rev-vdW-DF2 run on Ru(0001), with a quarter layer of O in hcp hollows (2×2), band of the rock of CH3 bonded to C (mixed with the wag of CH2 bonded to C and Zn; the 2nd highest in wavenumber of 4 such; 2 modes per cell) at the reacting site after the step ZnEt2 → ZnEt* + Et*, 1.0 nm² cell (remark: not checked against measurements; the product may have lower forms) finished: IR intensity per cell from the dynamic dipole normal to the surface = 34 km/mol
HSE06 on r²SCAN geometries run on a-InGaZnO (In:Ga:Zn = 3:2:1), O atom (bonded to 3 In and 1 Zn; 3.96 Å from the defect) at interstitial H (charge +1; as a hydroxyl; nearest metals Ga at 2.3 Å, Zn at 2.5 Å, Ga at 2.7 Å, In at 2.7 Å and Ga at 3.0 Å) (remark: such values missed their lab check; a learned potential made the glass) finished: ¹⁷O quadrupole coupling C_Q (eQV_zz/h) = -2.49 MHz
HSE06 ΔSCF on r²SCAN+rVV10 geometries run on hydroxylated m-ZrO2(-111) at a bridging OH coverage of 4.5 nm⁻², surface O atom (bonded to H and Zr, and to Si of the adsorbate; 0.1 Å above the adsorbate-free surface's top heavy atom) beside intact adsorbed SiH2I2, coverage 0.75 per nm² (remark: its lab check passed, but had no case like this; at best metastable, as a reacted form is lower; a bond of the surface opens) finished: O 1s core-level binding energy (CLBE, from the surface's pre-adsorption vacuum level, aligned to one measured peak) = 536.84 eV, ΔBE(O 1s) vs. the substrate peak = 2.20 eV
r2SCAN run on zinc-blende GaP (F-43m, no. 216), defect pair of substitutional cadmium on the gallium site and hydrogen in an interstitial position (Cd_Ga–H_i), in its lowest form at each charge (remark: not checked against measurements) finished: relaxation volume in charge state 0 = 17.7 Å^3, dE_f/dε for biaxial strain in the (001) plane, tension positive, q = 0 = -111 meV/%, lowest slope of formation energy vs. tensile strain among defect orientations, uniaxial stress along [110], charge 0 = -56 meV/%, strain derivative of the defect formation energy for uniaxial stress along [110] (tensile strain positive), charge state 0, maximum over defect orientations = -53 meV/%
ωB97X-D3(BJ) run on product complex of the gas-phase ligand exchange TiHCpCl2 + SiH4 → TiH2CpCl + SiH3Cl, singlet finished: r_Si–Cl (bond formed during the reaction) = 2.11 Å, Mayer bond order of the Si–Cl bond formed in the reaction = 1.05
HISS run on Si vacancy near the interface of SiO2 on Si(001) under 1.5% biaxial tension, 2.1 Å into the Si from interface 1, at a site bonded to 4 Si (remark: one site in one model; shallow levels aren't counted; the defect moves or rebonds away from this site; includes a wider rearrangement of the stack; its rebonding leaves an atom further out short of a bond) finished: equilibrium charge state at EF = EC in Si = -1 e
HISS + one-dimensional multiphonon theory with HSE06 coupling run on rock-salt MgO, substitutional manganese on the magnesium site (MnMg), net spin 4 μB at charge +1 and 5 μB at charge 0 (remark: from an extrapolated curve; other routes probably dominate; such values missed their lab check badly, and real capture can be far faster) finished: direct multiphonon hole capture cross-section at 300 K, charge state 0 = 8.2e-22 cm²
HISS run on substitutional Cl on the O site in amorphous In-Zn-O (In:Zn = 5:1) (remark: a learned potential made the glass; not checked against measurements; some sites trap no further electrons; some of its traps are shallow in r2SCAN, and may ionise in a larger cell) finished: σ[ε(+1/-1)], site-to-site = 0.46 eV
r2SCAN run on sphalerite (ZnS), defect pair of hydrogen in an interstitial position and hydrogen in an interstitial position (H_i–H_i), charge 0, D2d symmetry, atom: one of the defect's two H, with 1 H as neighbours finished: ωE (stiffest axis, all other atoms clamped) = 3049 cm-1, Einstein-oscillator wavenumber ν̃_E for one atom vibrating along its second-stiffest axis in an otherwise rigid lattice = 703 cm-1, Einstein wavenumber along the softest principal axis (all other atoms fixed) = 387 cm-1
DD-r²SCAN run on rutile GeO2 (P42/mnm, no. 136), substitutional vanadium on the germanium site, net spin 1 μB at charge 0 and 2 μB at charge -1 finished: (0/-1) acceptor level above the valence band = 2.96 eV, (0/-1) acceptor level below the conduction band = 2.04 eV
RPBE//rev-vdW-DF2 run on reaction SiClN(C(CH3)(NCH(CH3)2))(CH(CH3)2)* → SiN(C(CH3)(NCH(CH3)2))(CH(CH3)2)* + Cl* on Ni/Si-terminated NiSi(010) (axes b < a < c) (remark: may include a sideways shift of the top layer, which this method favours) finished: ETS − EIS, with the adsorbed reactant as initial state = 0.68 eV
HSE06 run on tetragonal (P42/nmc) ZrO2 with La on 3.12% of the cation sites and H on 1.56% of the anion sites, stress-free, one quasi-random Zr31LaO63H cell (remark: not checked against measurements) finished: theoretical band-gap energy (counting any defect levels) = 5.44 eV
HSE06 run on monoclinic HfO2 (P21/c, no. 14), defect pair of a hafnium vacancy and hydrogen in an interstitial position (V_Hf–H_i), net spin 0 μB at charge -1 and 1 μB at charge -2, in a metastable form at charge -2 (remark: one charge is never the lowest (negative U); from an extrapolated curve; such values missed their lab check) finished: Franck–Condon shift dFC in charge state -1, from the geometry of charge state -2 = 3.09 eV
dielectric-dependent range-separated hybrid r²SCAN run on Pt adatom on freestanding monolayer 1T-ZrSe2 (remark: depends on the cell's size; a charge is only barely stable; such values missed their lab check) finished: (-1/-2) double acceptor level above the valence band = 1.79 eV, (-1/-2) double acceptor level below the conduction band = 0.04 eV, position of the -1/-2 defect transition level relative to E_vac = -4.71 eV
PBEsol on r²SCAN geometries run on cubic AlNi (Pm-3m, no. 221), vacancy-mediated scandium diffusion, on Al's site, paired with a vacancy of Al (remark: the same calculation in r2SCAN missed its lab check; an upper bound) finished: diffusion activation energy at constant vacancy concentration = 1.81 eV
r2SCAN run on rutile TiO2, substitutional zirconium on the titanium site (ZrTi) (remark: this charge state isn't settled) finished: dNN(Zr–O) at q = +2 = 1.98 Å, Zr off-site displacement, q = +2 = 0.11 Å
PBEsol ΔSCF on r²SCAN+rVV10 geometries run on hydroxyl-terminated α-Al2O3(0001) at a bridging OH coverage of 15.3 nm⁻², C atom (in C6H14AlO2; bonded to H, O and 2 C; one of 2 alike) of the adsorbed product of the step O-H* + Al(OiPr)3 → O-Al(OiPr)2* + iPrOH, coverage 0.73 per nm² (remark: its lab check passed, but had no case like this; the product may have lower forms) finished: C 1s core-level binding energy (CLBE, from the surface's pre-adsorption vacuum level, aligned to one measured peak) = 290.24 eV
r²SCAN+rVV10 run on hydrogen-passivated Si0.5Ge0.5(100)-2×1 surface with a single H bonded to every dimer atom, etch step (*Ge)2(*SiH)Ge• + XeF2(g) → (*Ge)2(*SiH)GeF + XeF(g) (the dangling bond taking F from XeF2), 1.22 nm² cell (remark: one random arrangement of the alloy) finished: vibrational zero-point correction to ΔE_ads of the unreacted molecule = 0.01 eV
B3LYP-D4/C-PCM run on intermediate in the aqueous cleavage of the Si-C bond of Si(OH)2F-CH2SiH3 (a cluster model of SiC or SiCO) by H3PO4, 3 further explicit waters, etchant at 1 mol/L, associative path; at this point: adduct finished: Si(central)–C(leaving) bond length = 1.863 Å
r2SCAN run on amorphous In-Ga oxide (In:Ga = 2:1), O atom (bonded to 2 In and 1 Ga; 3.39 Å from the defect) at an O vacancy with one H 4.4 Å away (charge +1; as H on metal; the missing O was bonded to 1 In and 2 Ga; the metals nearest to the vacant site are Ga at 2.1 Å, Ga at 2.5 Å, In at 2.7 Å, In at 3.1 Å and Ga at 3.2 Å) (remark: such values missed their lab check; a learned potential made the glass) finished: ¹⁷O quadrupole coupling C_Q (eQV_zz/h) = 5.40 MHz, quadrupolar asymmetry parameter ηQ = 0.52
r²SCAN+rVV10 run on amorphous InGaZnO4 surface carrying 6.9 × 10¹⁴ OH/cm², band of the O-H stretch of hydrogen-bonded OH bonded to Ga and In (the lower in wavenumber of 2 such; one mode per cell) at the reacting site after the step O-H* + WF6 → O-WF5* + HF, 1.2 nm² cell (remark: such values missed their lab check in r2SCAN+rVV10; one small patch, and a learned potential made the glass; the product may have lower forms; rough for a hydrogen-bonded group) finished: ν_anh (Morse estimate) = 2984 cm-1
r²SCAN on HSE06 geometries run on β-Si3N4 (P63/m), Hf on Si's site next to Si on N's site, charge 0, spin 1/2, on the N site with 3 Si at a mean 1.74 Å, about C1 symmetry, nucleus: Si with 3 N at 1.71 to 1.88 Å and 1 Si at 2.34 Å, 2.34 Å from the atom with the most spin (remark: the isotropic part lacks core polarization) finished: isotropic hyperfine constant a(²⁹Si) = -5.06 MHz, ²⁹Si dipolar hyperfine coupling T (A∥ = a_iso + 2T) = -9.17 MHz
PBEsol at r²SCAN's lattice run on zinc-blende GaSb (F-43m, no. 216), defect pair of hydrogen in an interstitial position and hydrogen in an interstitial position (H_i–H_i), charge 0, C1 but nearly Cs symmetry, local vibrational mode: the 3rd highest of 4, mainly a rattling of the whole H2 molecule finished: harmonic mode frequency ω (64-site supercell, Brillouin zone sampled at one point) = 594 cm-1
PBEsol on rescaled r²SCAN geometries run on RuAl (Pm-3m), Cu-O pair (Cu on Ru's site and interstitial O), CsCl type structure, 108-site supercell (remark: not checked against measurements; the interaction reaches far, so further shells and periodic images may matter) finished: binding energy Eb in the most energetically favorable arrangement identified (positive values indicate attraction) = 0.075 eV
ωB97X-D3(BJ) run on prereaction complex for the ligand exchange ScH2Br(g) + BH3(g) → ScH3(g) + BH2Br(g), singlet finished: scissile Sc–Br bond distance = 2.43 Å, bond order (Mayer) of the Sc–Br bond broken on going from reactants to products = 1.07, scissile B–H bond distance = 1.26 Å, bond order (Mayer) of the B–H bond broken on going from reactants to products = 0.68, r_Sc–H (bond formed during the reaction) = 2.06 Å, Mayer bond order of the Sc–H bond formed in the reaction = 0.29
CCSD(T)//ωB97X-D3(BJ) run on the gas-phase ligand exchange SnCl2 + In(CH3)3 → Sn(CH3)Cl + In(CH3)2Cl (remark: not checked against measurements) finished: enthalpy of reaction at 298 K = -7.5 kJ/mol
HSE06 run on HfZrO4 (P21), interstitial Ag, an ordered alloy (remark: a lower state may be missing; the carriers may be the host's own; less sure for a partly filled d or f shell; the host's gap may be too narrow; this method missed its lab check) finished: (+3/+2) triple donor level above the valence band = 0.81 eV, (+3/+2) triple donor level below the conduction band = 4.92 eV, (+2/+1) double donor level above the valence band = 1.29 eV, (+2/+1) double donor level below the conduction band = 4.44 eV
r²SCAN on r²SCAN+rVV10 geometries run on La2Si2O7 in non-crystalline form, one Ar atom, at one cell's bottleneck, in a ring of 4 La, 1 Si and 5 O atoms, centred 1.68 Å from the nearest atom of the undisturbed glass, closest contact Ar to O 2.60 Å (remark: not checked against measurements; a learned potential made the glass; bonds of the glass change; one of the path's saddles is unconfirmed, so the barrier may be too low) finished: overall permeation barrier along the optimal minimum-energy path (MEP) through the glass, referenced to the isolated gas species = 2.65 eV, overall diffusion barrier along the optimal minimum-energy path (MEP) through the glass, referenced to the lowest-energy site = 1.82 eV
optB86b-vdW on r²SCAN geometries run on cubic TiRu (Pm-3m, no. 221), Zn impurity, rich limits set by the pure elements or spontaneous vacancies, ignoring other compounds (remark: the same calculation in r2SCAN missed its lab check; may not be converged with the cell's size; this route is in doubt) finished: activation energy for Ti-vacancy-mediated diffusion at equilibrium under Ru-rich conditions, referenced to the most stable site = 4.88 eV, equilibrium activation energy for diffusion by the Ti vacancy mechanism, relative to its most stable site (Ti-rich limit) = 7.38 eV
optB88-vdW//rev-vdW-DF2 run on C2H5 adsorbed on Mo(110) precovered with 2.3 (Cp) per nm², 1.75 nm² cell (remark: the same calculation in rev-vdW-DF2 missed its lab check on clean surfaces; the clean surface's cell may differ in width) finished: coverage-induced change in adsorption energy from the clean surface (positive if weaker) = 0.08 eV
RPBE on r²SCAN geometries run on orthorhombic MoN (Pnma, no. 62), lithium in an interstitial position (Li_i) (remark: not checked against measurements; the perfect host can distort, which makes this less sure) finished: Li defect formation energy (reference: elemental bulk Li) = 2.61 eV
binary-encounter-Bethe (BEB) theory on Hartree-Fock orbitals with an ωB97M-V threshold run on gaseous GaCl(NMe2), name: chloro(dimethylamido)gallium (remark: this method missed its lab check) finished: total electron ionization (EI) cross-section maximum = 13.8 Å²